Calculated properties

r2SCAN meta-GGA gives Ti2CuAl3 (Pm) a calculated band gap of 0.00 eV. PBEsol+DMFT gives Ti2PdN (R3m) a calculated band gap of 0.00 eV. r2SCAN meta-GGA gives BeGePAs (I2_12_12_1) a calculated band gap of 0.97 eV. DFT-LDA predicts that LaNiON (Pmmm) has a calculated band gap of 0.00 eV. DFT-LDA predicts that MgHfIrGa (F-43m) has a calculated band gap of 1.07 eV. SCAN gives In2NAs (P-4m2) (-0.8% biaxial strain in the (001) plane) a calculated band gap of 0.00 eV. HISS gives Ru6GeSi2 (P-62m) a calculated band gap of 0.00 eV. HISS gives TiRh2Al3 (P4/mmm) ((001) in-plane biaxial strain of +1.5%, no out-of-plane cell relaxation) a calculated band gap of 0.00 eV. AM05 gives Cs2PdF6 (P-3m1) (at 5 GPa) a calculated band gap of 2.20 eV. MS2 gives LaYP2 (P4/mmm) a calculated band gap of 0.00 eV. HISS gives Zr2MoRh (P4/mmm) a calculated band gap of 0.00 eV. TASK gives RbLaIn2Cl6 (R3) a calculated band gap of 4.20 eV. HSE06 hybrid DFT predicts that In3AlN2As2 (C2) has a calculated band gap of 0.57 eV. EV93 gives Be2SnPbP4 (I-4) a calculated band gap of 0.50 eV. revPBE0 gives CdZn3Se2Te2 (Cm) ((001) in-plane biaxial strain of +2.4%) a calculated band gap of 2.08 eV. r2SCAN meta-GGA predicts that Pd3In (Pm-3m) (-1.6% uniaxial strain along [110]) has a calculated band gap of 0.00 eV.